Computed values

formula & symmetry & case & theory & result \\
\hline
Au$_{5}$Cu & P4/mmm, No. 123 & (110)-oriented surface, 4.0 Å film & r²SCAN+SOC & average DOS within approximately ±0.2 eV of the Fermi level 0.335 states/eV per atom \\
full-Heusler MnRu$_{2}$Sb & - & iron-for-manganese substitution, 1 in 8 & r²SCAN & average DOS within approximately ±0.4 eV of the Fermi level 0.485 states/eV per atom; near-E$_{F}$ spin polarization 81.41 %; net magnetic moment of the simulation cell (spin only) 33.62 μB; highest spin magnetic moment among all atomic sites 3.867 μB \\